{"compound": "Ta3Mn8Mg", "space_group": "P3m1", "system": "on the lattice of Ta3Mn8Zn", "method": "DFT-PBEsol", "mean distance to the nearest neighbour [Å]": 2.447, "mean distance from the Mg site to its 16 nearest neighbours [Å]": 2.787}
{"compound": "tetragonal CsAuBr3 perovskite", "system": "-2.4% biaxial strain in the (001) plane, other dimensions held", "method": "DFT (r2SCAN)", "mean distance to the nearest neighbour [Å]": 2.747, "shortest distance from Au to its first shell of neighbours [Å]": 2.462, "longest distance from Au to its first shell of neighbours [Å]": 2.485}
{"compound": "ZrPt4Au4", "space_group": "I4/mmm", "system": "+2.25% shear strain between [100] and [001]", "method": "DFT (r2SCAN)", "mean distance to the nearest neighbour [Å]": 2.826, "shortest distance from Au to its first shell of neighbours [Å]": 2.838, "longest distance from Au to its first shell of neighbours [Å]": 2.915}
{"compound": "Mg2MnCdSeTe3", "space_group": "Pm", "system": "on the lattice of Mg2CdHgSeTe3", "method": "hybrid DFT (HSE06)", "mean distance to the nearest neighbour [Å]": 2.716, "mean distance from the Mn site to its 4 nearest neighbours [Å]": 2.739}
{"compound": "MgZn4Se4Te", "space_group": "R3m", "system": "on the lattice of CdZn4Se4Te", "method": "DFT (r2SCAN)", "mean distance to the nearest neighbour [Å]": 2.502, "mean distance from the Mg site to its 4 nearest neighbours [Å]": 2.662}
{"compound": "erbium phosphide (ErP)", "space_group": "Fm-3m", "system": "+3.6% biaxial strain in the (110) plane, other dimensions held", "method": "DFT-PBEsol", "remark": "not the ground state", "mean distance to the nearest neighbour [Å]": 2.828, "shortest distance from Er to its first shell of neighbours [Å]": 2.828, "longest distance from Er to its first shell of neighbours [Å]": 2.878}
{"compound": "AsAl3N3Sb", "space_group": "Cm", "system": "on the lattice of InAl3N3Sb", "method": "DFT (r2SCAN)", "mean distance to the nearest neighbour [Å]": 1.973, "mean distance from the As site to its 3 nearest neighbours [Å]": 2.431}
{"compound": "CsCl-type CuZr", "system": "+4.5% uniaxial strain along [111], other dimensions held", "method": "DFT-PBEsol", "mean distance to the nearest neighbour [Å]": 2.809, "shortest distance from Cu to its first shell of neighbours [Å]": 2.809, "longest distance from Cu to its first shell of neighbours [Å]": 2.920}
{"compound": "Nb2AlC MAX phase", "system": "+3.6% shear strain between [1-100] and [11-20]", "method": "DFT (r2SCAN)", "mean distance to the nearest neighbour [Å]": 2.343, "shortest distance from C to its first shell of neighbours [Å]": 2.169, "longest distance from C to its first shell of neighbours [Å]": 2.201}
{"compound": "IrSnSe4", "space_group": "P2/m", "system": "on the lattice of IrSnS4", "method": "r2SCAN+D3(BJ)", "mean distance to the nearest neighbour [Å]": 2.469, "mean distance from the Se site to its 3 nearest neighbours [Å]": 2.536}
{"compound": "Ti2V2SSe7", "space_group": "P3m1", "system": "on the lattice of Ti2Mo2SSe7", "method": "r2SCAN+D3(BJ)", "mean distance to the nearest neighbour [Å]": 2.502, "mean distance from the V site to its 6 nearest neighbours [Å]": 2.479}
{"compound": "ScVTa2O8", "space_group": "P2", "system": "+3% biaxial strain in the (001) plane, other dimensions held", "method": "DFT (r2SCAN)", "mean distance to the nearest neighbour [Å]": 1.977, "shortest distance from O to its first shell of neighbours [Å]": 1.914, "longest distance from O to its first shell of neighbours [Å]": 2.206}
{"compound": "Mo2ZnO4", "space_group": "Fd-3m", "system": "+1.5% uniaxial strain along [110], other dimensions held", "method": "DFT (r2SCAN)", "mean distance to the nearest neighbour [Å]": 1.960, "shortest distance from O to its first shell of neighbours [Å]": 1.893, "longest distance from O to its first shell of neighbours [Å]": 2.124}
{"compound": "VNi2Pb", "space_group": "P21/m", "system": "on the lattice of VNi2Ge", "method": "DFT (r2SCAN)", "mean distance to the nearest neighbour [Å]": 2.320, "mean distance from the Pb site to its 11 nearest neighbours [Å]": 2.600}
{"compound": "ZrMoSiC3", "space_group": "P3m1", "system": "on the lattice of TiMoSiC3", "method": "DFT (r2SCAN)", "mean distance to the nearest neighbour [Å]": 1.938, "mean distance from the Zr site to its 4 nearest neighbours [Å]": 2.100}
{"compound": "Sc3Cu4", "space_group": "I4/mmm", "system": "+1.6% biaxial strain in the (001) plane, other dimensions held", "method": "DFT (r2SCAN)", "mean distance to the nearest neighbour [Å]": 2.699, "shortest distance from Sc to its first shell of neighbours [Å]": 2.701, "longest distance from Sc to its first shell of neighbours [Å]": 2.772}
{"compound": "PbZnS2O8", "space_group": "P-3", "system": "on the lattice of BaZnS2O8", "method": "DFT-PBEsol", "mean distance to the nearest neighbour [Å]": 1.653, "mean distance from the Pb site to its 12 nearest neighbours [Å]": 2.873}
{"compound": "YbIn", "space_group": "Pm-3m", "method": "DFT (r2SCAN)", "remark": "doubtful", "mean distance to the nearest neighbour [Å]": 3.266, "lattice constant a [Å]": 3.771, "mean distance from the In site to its 8 nearest neighbours [Å]": 3.266, "expt.": "a = 3.814 Å (CsCl type, 298 K)"}
{"compound": "MnCoZn6", "space_group": "Fm-3m", "method": "DFT (r2SCAN)", "mean distance to the nearest neighbour [Å]": 2.658, "lattice constant a [Å]": 7.517, "mean distance from the Co site to its 12 nearest neighbours [Å]": 2.658}
{"compound": "Cu2TiSe2Te", "space_group": "Imm2", "system": "+3% biaxial strain in the (001) plane, other dimensions held", "method": "hybrid DFT (HSE06)", "mean distance to the nearest neighbour [Å]": 2.466, "shortest distance from Cu to its first shell of neighbours [Å]": 2.494, "longest distance from Cu to its first shell of neighbours [Å]": 2.709}
{"compound": "scheelite strontium tungstate", "system": "+3% uniaxial strain along [110], other dimensions held", "method": "hybrid DFT (HSE06)", "mean distance to the nearest neighbour [Å]": 1.922, "shortest distance from O to its first shell of neighbours [Å]": 1.787, "longest distance from O to its first shell of neighbours [Å]": 1.788}
{"compound": "La8Cu2Ag", "space_group": "C2/m", "system": "-2.4% biaxial strain in the (010) plane, other dimensions held", "method": "DFT (r2SCAN)", "mean distance to the nearest neighbour [Å]": 2.934, "shortest distance from La to its first shell of neighbours [Å]": 2.808, "longest distance from La to its first shell of neighbours [Å]": 3.778}
{"compound": "GaAlPAs", "space_group": "P3m1", "system": "+3% biaxial strain in the (0001) plane, other dimensions held", "method": "DFT-PBEsol", "mean distance to the nearest neighbour [Å]": 2.428, "shortest distance from Al to its first shell of neighbours [Å]": 2.441, "longest distance from Al to its first shell of neighbours [Å]": 2.494}
{"compound": "Ca4Au4AsPBi2", "space_group": "P3m1", "system": "on the lattice of Sr4Au4AsPBi2", "method": "DFT (r2SCAN)", "mean distance to the nearest neighbour [Å]": 2.905, "mean distance from the Ca site to its first shell of neighbours [Å]": 3.491}
{"compound": "AgBaCoH6", "space_group": "F-43m", "system": "on the lattice of NaBaCoH6", "method": "hybrid DFT (HSE06)", "mean distance to the nearest neighbour [Å]": 1.804, "mean distance from the Ag site to its 12 nearest neighbours [Å]": 2.695}
{"compound": "Fe2Mn5Ni3", "space_group": "C2/m", "system": "on the lattice of Fe2Pt5Ni3", "method": "DFT-PBEsol", "remark": "doubtful", "mean distance to the nearest neighbour [Å]": 2.517}
{"compound": "TaNbMo2", "space_group": "Pmmm", "system": "-3% biaxial strain in the (010) plane, other dimensions held", "method": "DFT (r2SCAN)", "mean distance to the nearest neighbour [Å]": 2.726, "shortest distance from Nb to its first shell of neighbours [Å]": 2.726, "longest distance from Nb to its first shell of neighbours [Å]": 2.738}
{"compound": "Nb2SbO7F", "space_group": "Cmmm", "system": "+3% biaxial strain in the (001) plane, other dimensions held", "method": "hybrid DFT (HSE06)", "mean distance to the nearest neighbour [Å]": 1.985, "shortest distance from F to its first shell of neighbours [Å]": 2.183, "longest distance from F to its first shell of neighbours [Å]": 2.183}
{"compound": "Cu3SeF8", "space_group": "C222", "system": "on the lattice of Cu3TeF8", "method": "DFT (r2SCAN)", "mean distance to the nearest neighbour [Å]": 1.978, "mean distance from the Se site to its 6 nearest neighbours [Å]": 1.965}
{"compound": "Pt3Cu4Sn", "space_group": "C2/m", "system": "on the lattice of Pt3Pd4Sn", "method": "DFT (r2SCAN)", "mean distance to the nearest neighbour [Å]": 2.692, "mean distance from the Cu site to its 12 nearest neighbours [Å]": 2.806}
{"compound": "Y4Hf3", "space_group": "I4/mmm", "system": "+3% biaxial strain in the (001) plane, other dimensions held", "method": "DFT (r2SCAN)", "mean distance to the nearest neighbour [Å]": 3.302, "shortest distance from Hf to its first shell of neighbours [Å]": 3.117, "longest distance from Hf to its first shell of neighbours [Å]": 3.503}
{"compound": "Sb2SeS2", "system": "2D sheet, +3% biaxial strain in its plane", "method": "DFT (r2SCAN)", "mean distance to the nearest neighbour [Å]": 2.523, "height between the outermost atoms [Å]": 4.971, "shortest distance from Sb to its first shell of neighbours [Å]": 2.415, "longest distance from Sb to its first shell of neighbours [Å]": 3.324}